We ran r²SCAN on Sb substituting for Si at the coincidence interface of tetragonal WSi2(110) with N-terminated TiN(111) (most stable solute position, Γ = 1/0.71 atoms/nm², 4:9 interface supercell, twisted by 0.2°, TiN lattice strained 1.2% and 0.4%) (remark: an idealized interface, with no sites tried inside the TiN) and found that its shortest Sb-Si distance from the solute is 2.79 Å, its shortest Sb-W distance from the solute is 2.79 Å, its shortest Sb-N distance from the solute is 2.92 Å, its shortest Sb-Ti distance from the solute is 3.56 Å, its Bader charge of the Sb solute is 0.25 e and its Voronoi volume of the Sb solute is 19.6 Å³.